{"formula": "intermetallic CaLaAg₄", "sg": "Imm2", "xc": "DFT (PBEsol)", "theoretical E_gap [eV]": 0.00}
{"formula": "intermetallic ScAgZn₂", "sg": "Fm3̄m", "xc": "DFT (PBEsol)", "E_f [eV/atom]": -0.31}
{"formula": "TaV₄CN₄", "sg": "P3m1", "xc": "DFT (PBEsol)", "electron-phonon resistivity at 300 K [uOhm cm]": 31.6}
{"formula": "Al₇P₄As₂Sb", "sg": "R3m", "xc": "PET-OMat-S (machine-learned potential)", "elastic tensor component C44 [GPa]": 35.95, "Poisson's ratio (Hill)": 0.263, "theoretical Vickers hardness (H_v, empirical model) [GPa]": 6.016, "polycrystalline longitudinal sound velocity [km/s]": 6.375, "polycrystalline shear wave velocity [km/s]": 3.617, "Debye temperature derived from elastic moduli [K]": 422.5}
{"formula": "titania", "sg": "Pna2₁", "case": "+1% [010] uniaxial strain", "experiment": "unstrained TiO2 (phase not stated): static permittivity 100 (same at 1 MHz)", "xc": "r2SCAN meta-GGA", "ε_s": 6.8}
{"formula": "ScInAlN₃ (scandium indium aluminum nitride)", "sg": "P3m1", "case": "ε_biax = -1% in the (0001) plane", "xc": "HSE06 hybrid DFT", "V/N [Å³ per atom]": 10.5}
{"formula": "intermetallic MgTiAu₄", "sg": "Cmmm", "xc": "r2SCAN meta-GGA", "cell length a [Å]": 4.841, "cell length b [Å]": 8.676, "c [Å]": 4.864, "theoretical density [g/cc]": 13.98, "⟨d_NN⟩ [Å]": 2.789}
{"formula": "ScIn2SbTe6", "sg": "Pm", "xc": "r²SCAN+rVV10", "theoretical smallest direct gap [eV]": 1.172}